Calculations on substitutional S at a site 0.7 Å below the Mo(111) surface (relaxed S position: off-site) with rev-vdW-DF2 (remark: this method missed its lab check on pure metals) yield a substitution energy (S taken from gaseous H2S minus H2, Mo returned to solid Mo) of -1.49 eV and a segregation energy (from the like site 5.2 Å deep, negative if this site is favored) of -2.75 eV.
Calculations on Pd in place of one Ti atom 2.8 Å below the Si/Ti-terminated C54-TiSi2(131) surface (axes a < b < c) with rev-vdW-DF2 (remark: this method missed its lab check on pure metals) yield a substitution energy (Pd taken from solid Pd, Ti returned to solid Ti) of 1.42 eV and a segregation energy (from the like site 4.6 Å deep, negative if this site is favored) of 0.22 eV.
Calculations on substitutional H at a site 0.3 Å below the Ru(10-11) surface (H displaced to one side of the vacant site, energy includes forming the vacancy) with rev-vdW-DF2 (remark: this method missed its lab check on pure metals; metastable, as the impurity lies lower away from the site) yield a substitution energy (H taken from gaseous ½ H2, Ru returned to solid Ru) of 0.84 eV and a segregation energy (from the like site 4.4 Å deep, negative if this site is favored) of -1.76 eV.
With RPBE on rescaled rev-vdW-DF2 geometries, we obtain for Nb in place of one Co atom 1.9 Å below the Co/Si-terminated CoSi2(110) surface (Nb relaxes off the site) (remark: the same calculation in rev-vdW-DF2 missed its lab check on pure metals) a substitution energy (Nb taken from solid Nb, Co returned to ferromagnetic solid Co) of 1.51 eV.